Simulation summary

Within HSE06, PdIn2 (space group I4/mcm) (+1.6% biaxial strain in the (100) plane) (remark: without LO-TO splitting) is found to have a highest phonon wavenumber at q = 0 (without LO–TO splitting) of 183 cm⁻¹.
Within PET-OMat-S (machine-learned potential), Mg2ZnNi (space group P4/mmm) (remark: without LO-TO splitting) is found to have a highest phonon wavenumber at q = 0 (without LO–TO splitting) of 309 cm⁻¹.
Within LDA, Cs1 F1 H2 Sr1 (space group #123) (remark: without LO-TO splitting) is found to have a highest phonon wavenumber at q = 0 (without LO–TO splitting) of 1139 cm⁻¹.
Fe3 Mn1 (space group #221) was studied in MEAM (force field) (remark: without LO-TO splitting), where its highest phonon wavenumber at q = 0 (without LO–TO splitting) equals 218 cm⁻¹.